Simulation summary

HCN(ads) → CN(ads) + H(ads) on NiAl(110) with mixed Al/Ni termination was studied in rev-vdW-DF2 (remark: not checked against measurements), where its reaction energy with each species adsorbed separately equals -0.02 eV.
Within RPBE//rev-vdW-DF2, the elementary step CH2C(C)CH2* + O* → CH2C(C)CH* + OH* on Ru(10-11) (remark: not checked against measurements) is found to have a reaction energy with each species adsorbed separately of 0.61 eV.
Within r2SCAN+rVV10, the reaction Si-CH3 + HF → Si-F + CH4 of one molecule with one Si-CH3 bond in organosilica glass (SiCOH) with Si:CH3 = 3:1 (model composition Si30C10O55H30) (one bond chosen as representative, 1.83 Å long, coordination 3 O + 1 C at the attacked Si and 3 H + 1 Si at the leaving C, angles to the bond at that C 110°, 111°, 112°) (remark: this method missed its lab check on reaction energies; the glass is a bond-switching model) is found to have a reaction energy ΔE (from the isolated molecule and bare glass, byproduct released as gas, negative if favorable) of -1.54 eV.
The reaction Sb (adatom) + As (top layer) → Sb (top layer) + As (adatom) (an adatom's exchange into the top layer) on clean AlAs(110) (1.36 nm² cell) was studied in HSE06-D3(BJ)//r2SCAN+rVV10 (remark: not checked against measurements), where its energy change of the reaction equals 0.57 eV.